DFT results

compound, symmetry, method, ε∞, ionic contribution to the dielectric constant, n, birefringence magnitude, sub-bandgap reflectance, high-frequency polarizability α∞ [Å³ per formula unit]
Ag2ZnGeTe4, I-4, r2SCAN and r2SCAN+rVV10, 11.8, 1.90, 3.43, 0.085, 0.301, 44.7
rhombohedral Bi2SeS2, "R-3m, no. 166", r2SCAN and r2SCAN+rVV10, 12.9, 45.2, 3.60, 0.943, 0.319, 25.9